- GeSiCSn [Pmm2], (100) surface, 9.0 Å film: GGA-PBEsol D(E) averaged from about 0.2 eV below to about 0.2 eV above EF 0.195 states/eV per atom
- W2Ga2Al7, (010) slab, thickness: approx. 12 Å, indexing: ordered cell, substitution: Pb for outermost Ga: HSE06 D(E) averaged from about 0.2 eV below to about 0.2 eV above EF 0.338 states/eV per atom
- Ti2MoGe2Si4(001) surface [C222], 13.1 Å thick film: HSE06 D(E) averaged from about 0.2 eV below to about 0.2 eV above EF 0.511 states/eV per atom
- CaPdBi(100) surface [Pnma], 7.4 Å thick film: r²SCAN D(E) averaged from about 0.2 eV below to about 0.2 eV above EF 0.552 states/eV per atom
- La5Pt2(001) surface [C2/c], 10.8 Å thick film: r²SCAN D(E) averaged from about 0.2 eV below to about 0.2 eV above EF 1.220 states/eV per atom
- CaMgSc2Zn4 [R-3m]: GGA-PBEsol D(E) averaged from about 0.2 eV below to about 0.2 eV above EF 0.559 states/eV per atom, isotropic shear modulus μ (Hill approximation) 33.87 GPa, E_Hill 86.01 GPa, C11 124.2 GPa, C12 36.86 GPa, C13 36.50 GPa
- Nb2VAu(110) surface [P4/mmm], 6.8 Å thick film: MGGAC D(E) averaged from about 0.2 eV below to about 0.2 eV above EF 0.824 states/eV per atom
- PdAu2 [R-3m], (11-20) surface, 7.1 Å film: LDA (remark: doubtful) D(E) averaged from about 0.2 eV below to about 0.2 eV above EF 0.568 states/eV per atom
- half-Heusler TmNiSb: GGA-PBEsol D(E) averaged from about 0.2 eV below to about 0.2 eV above EF 3.168 states/eV per atom, mean magnitude of the group velocity on the Fermi surface 0.611 10⁵ m/s, spin polarisation in the vicinity of the Fermi level -89.32 %, maximum spin magnetic moment on a single atom 1.510 Bohr magnetons
- NbCoTe2 [Cmce], sheet, 1 layer: rVV10 D(E) averaged from about 0.2 eV below to about 0.2 eV above EF 0.873 states/eV per atom
- MgIrO4(001) surface [P21/c], 10.0 Å thick film: SG4 D(E) averaged from about 0.2 eV below to about 0.2 eV above EF 0.722 states/eV per atom
- SnC(11-20) surface [R-3m], 7.1 Å thick film: GGA-PBEsol D(E) averaged from about 0.2 eV below to about 0.2 eV above EF 0.163 states/eV per atom
- LaZrNi2Ge2(11-20) surface [P-3m1], 6.3 Å thick film: HISS D(E) averaged from about 0.2 eV below to about 0.2 eV above EF 0.532 states/eV per atom
- IrGe(100) surface [Pnma], 5.6 Å thick film: SOGGA (remark: doubtful) D(E) averaged from about 0.2 eV below to about 0.2 eV above EF 0.721 states/eV per atom
- Ni2CuAl4(11-20) surface [R3m], 5.5 Å thick film: vdW-DF2 (remark: doubtful: the k-mesh, or the interpolation on it, may be too coarse) D(E) averaged from about 0.2 eV below to about 0.2 eV above EF 0.586 states/eV per atom
- PdNiCu(110) surface [I4mm], 5.6 Å thick film: HSE06 (remark: doubtful: the cells may be in different spin or electronic states, so their differences needn't come from the stated change) D(E) averaged from about 0.2 eV below to about 0.2 eV above EF 0.232 states/eV per atom, spin polarisation in the vicinity of the Fermi level -10.37 %, maximum spin magnetic moment on a single atom 1.035 Bohr magnetons
- Hf2CuGe(110) surface [P21/m], 9.0 Å thick film: GGA-PBEsol D(E) averaged from about 0.2 eV below to about 0.2 eV above EF 1.113 states/eV per atom
- MgScAu2 [P63/mmc]: r²SCAN D(E) averaged from about 0.2 eV below to about 0.2 eV above EF 0.613 states/eV per atom
- CoAg3Cu2(11-20) surface [P3m1], 4.1 Å thick film: HSE06 (remark: doubtful) D(E) averaged from about 0.2 eV below to about 0.2 eV above EF 0.243 states/eV per atom
- Ti5Ru6Al [Immm], (001) surface, 12.9 Å film: HSE12s D(E) averaged from about 0.2 eV below to about 0.2 eV above EF 0.384 states/eV per atom
- Mn2Fe2Co [R3m]: HISS D(E) averaged from about 0.2 eV below to about 0.2 eV above EF 0.804 states/eV per atom
- Ag4Al7(001) surface [C2/m], 13.1 Å thick film: HSE12s D(E) averaged from about 0.2 eV below to about 0.2 eV above EF 0.315 states/eV per atom
- Y3Te2Se(100) surface [I4/mmm], 8.4 Å thick film: HSE06 D(E) averaged from about 0.2 eV below to about 0.2 eV above EF 0.550 states/eV per atom
- Ni2AuSn4(11-20) surface [R-3m], 10.5 Å thick film: HSEsol D(E) averaged from about 0.2 eV below to about 0.2 eV above EF 0.368 states/eV per atom
- SrAg2Zn(11-20) surface [R-3m], 9.1 Å thick film: r²SCAN+SOC D(E) averaged from about 0.2 eV below to about 0.2 eV above EF 0.365 states/eV per atom
- Fe2Al(100) surface [I4/mmm], 4.3 Å thick film: r²SCAN+rVV10 D(E) averaged from about 0.2 eV below to about 0.2 eV above EF 0.439 states/eV per atom, spin polarisation in the vicinity of the Fermi level -4.03 %, maximum spin magnetic moment on a single atom 3.020 Bohr magnetons
- VRuNiGa(100) surface [I-4m2], 3.8 Å thick film: GGA-PBEsol D(E) averaged from about 0.2 eV below to about 0.2 eV above EF 0.812 states/eV per atom
- V [Im-3m], (10-10) surface, 11.1 Å film: HISS D(E) averaged from about 0.2 eV below to about 0.2 eV above EF 0.881 states/eV per atom
- Rh3Sn(100) surface [I4/mmm], 7.9 Å thick film: GGA-PBEsol D(E) averaged from about 0.2 eV below to about 0.2 eV above EF 1.006 states/eV per atom
- MoCrC [P3m1], (11-20) surface, 4.4 Å film: HSE06 D(E) averaged from about 0.2 eV below to about 0.2 eV above EF 0.521 states/eV per atom
- AuAg4, (110) slab, ~9 Å thick ({210} of the parent cubic lattice), outermost Ag replaced by Cu: BEEF-vdW (remark: doubtful) D(E) averaged from about 0.2 eV below to about 0.2 eV above EF 0.313 states/eV per atom
- Ru3Pt2Ag(010) surface [Cm], 8.1 Å thick film: LDA D(E) averaged from about 0.2 eV below to about 0.2 eV above EF 1.377 states/eV per atom